| Compound | Case | Theory | Remark | Result |
|---|---|---|---|---|
| POF3* → PF2O* + F* on Mo(110) | - | RPBE//rev-vdW-DF2 | not checked against measurements | reaction energy E_rxn, non-interacting separate adsorbates -1.52 eV |
| bare ruthenium(0001) | reaction MoCl5 → MoCl4* + Cl* at a full inhibitor layer of butanal (bound by butanal → C4H7O* + ½ H2; 3.8 per nm²), 1.57 nm² cell | optB88-vdW//r²SCAN+rVV10 | not checked against measurements; the inhibitors move aside, over an unknown barrier | ΔE, separated reactants → adsorbed products -2.08 eV |